Crystal  Symmetry  Method  Remark  Result
MgHg3S3Te  Pmn21  DFT-PBEsol  without LO-TO splitting  top optical phonon 336 cm⁻¹
CdZn2Se2Te  Cmc21  PET-OMAD-S+D3(BJ) (machine-learned potential)  -  shear modulus (Hill average) 21.26 GPa; Young's modulus (Hill average) 56.92 GPa; Poisson's ratio (Hill average) 0.339; longitudinal speed of sound in a polycrystal 3.860 km/s; transverse speed of sound in a polycrystal 1.906 km/s; elastic Debye temperature 217.8 K
LaTi2Ir3  P4/mmm  DFT-r2SCAN  -  lattice constant a 3.082 Å; lattice constant c 10.85 Å; density 13.08 g/cm³; mean distance to the nearest neighbour 2.694 Å; mean distance from La to its 12 nearest neighbours 3.177 Å
W4TiC5  P-6m2  r2SCAN+SOC  -  net moment 0.06 μB per atom